Computed values

r2SCAN meta-GGA gives NiSiSb (P21/c) a color coordinate L* of 82, a color coordinate a* of 1, a CIELAB b* of -2 and a C*_ab of 2.

r2SCAN meta-GGA predicts that Rb4NaZn3F12 (Im-3m) has a 400–700 nm absorption cross section per volume of a sphere in water in the small-particle limit of 4.4 μm²/μm³ and a 700–1350 nm absorption cross section per volume of a sphere in water in the small-particle limit of 2.7 μm²/μm³.